Simulation summary

SmCoGe2(131) surface (Cmcm) by r2SCAN meta-GGA → non-dissociative NH3 adsorption energy with the r2SCAN functional -1.00 eV
Sr14Nb6O29 (P1) by HSE06 hybrid DFT → calculated band gap Eg 5.07 eV
MgGa2SnN4 (I-42m) by derived from a search for surface states (r2SCAN) (remark: may differ on a face or cut of like energy) → semi-local surface gap normalised to the bulk value, Eg,surf/Eg,bulk 73 %
ZrAgIn (F-43m) by HSE06 hybrid DFT → calculated direct gap Eg^dir 0.26 eV, calculated electronic band gap Eg with SOC included 0.12 eV
Sr2HgS3 (Fdd2) by r2SCAN meta-GGA → hole polaron level depth (ε_pol − E_VBM) 0.96 eV, self-trapped hole (STH) binding energy 0.35 eV
post-perovskite sodium magnesium fluoride by r2SCAN+rVV10 → total magnetic moment per atom 0.00 μB per atom
Sc4CuS2 (Cmcm) by r2SCAN meta-GGA → atomic volume 19.1 Å³ per atom
Ca3(TeO3)2Br2 (C2/m) by r2SCAN+U, scaled to measurement → Mn²⁺ luminescence energy from r2SCAN+U 1.92 eV
olivine magnesium orthosilicate by r2SCAN meta-GGA → E_f(V_O) at the surface 5.91 eV
ordered Mg0.75Zn0.25O (Pm-3m) by HSE06 hybrid DFT → calculated band gap Eg 4.23 eV
stannite-type Cu2ZnSiTe4(102) surface, slab: large by the study of adsorption in HSE06 (starting from r2SCAN's structures) (remark: at this coverage) → H adsorption energy (HSE06) -0.59 eV
Co5Te4O11Cl4 (P-1) by r2SCAN+U+rVV10 → rigidity modulus 16 GPa, Young's modulus (Y) 42 GPa
gadolinium zirconate pyrochlore by r2SCAN+rVV10 → atomic volume 13.3 Å³ per atom
magnesium germanium arsenide (I-42d) by a search for surface states (r2SCAN) (remark: may differ on a face or cut of like energy) → calculated extent of unoccupied surface states into the band gap 0.34 eV, calculated energy by which filled surface states extend into the bandgap 0.00 eV, calculated total in-gap energy width of surface states 0.34 eV
Pt2Au(10-10) surface (P-3m1) by r2SCAN meta-GGA → work function 5.55 eV
Bi5Ru2O12 (C2/m) by r2SCAN+rVV10 → maximum magnetic moment on an individual atom 1.23 μ_B, saturation magnetization 0.00 T, energetic preference for ferromagnetism over the lowest-lying alternative ordering -83 meV per magnetic atom
In5Sn2Bi5 (C2/m) by RPBE (remark: +0.83 eV on another face) → O adsorption energy minus CO adsorption energy (RPBE) 0.49 eV
monoclinic tricobalt tetraselenide by r2SCAN meta-GGA → bulk modulus B0 84 GPa
Hf2NbIn(110) surface (Cmcm) by r2SCAN+rVV10 → work function 4.14 eV
Y3MoO6 (R-3) by HSE06 hybrid DFT → calculated band gap Eg 3.22 eV
CrSeCl (Pmmn) by r2SCAN+rVV10 → E_exfol 16.8 meV/Å²
Sr2Rh3Sn (R-3m) by r2SCAN meta-GGA → bulk modulus B0 100 GPa
monoclinic aluminum niobate (C2/m) by G0W0 with spin-orbit coupling → calculated band gap Eg 5.93 eV
Ag3BiTe4(110) surface (C2/m) by RPBE (remark: relaxed again to a volume 10% larger than its try's) → energy of oxygen adsorption with the revised Perdew–Burke–Ernzerhof (RPBE) functional 1.46 eV, DFT-RPBE OOH adsorption energy 4.21 eV, O adsorption energy minus OOH adsorption energy (RPBE) -2.75 eV
AgIn3Sb2Te2 (P-4m2) by r2SCAN+rVV10 → atomic volume 34.2 Å³ per atom
Ga2TeS2(20-1) surface (Cc) by r2SCAN+rVV10 → surface energy 0.51 J/m²
ordered Ga0.5Al0.5Sb (P-4m2) by evGW0 from r2SCAN → minimum vertical QP gap in eigenvalue-only self-consistent GW with fixed W (evGW0) 1.50 eV
K2Na5(0001) surface (R-3m), slab: large by r2SCAN meta-GGA → r²SCAN ΔE_ads(H) -0.14 eV
AgInTeSe(110) surface (I212121) by r2SCAN+rVV10 → surface energy 0.41 J/m²
Th2CBr3 (C2/m) by the study of doping limits (r2SCAN+rVV10, against HSE06's band edges) → p-type Fermi-level pinning energy above the valence-band maximum -0.60 eV
Ca2TiRuO6 (P21/c), (010) surface by r2SCAN meta-GGA → surface energy 1.35 J/m²
ZnNiGeO4(112) surface (P4122) by r2SCAN meta-GGA → surface energy 1.54 J/m²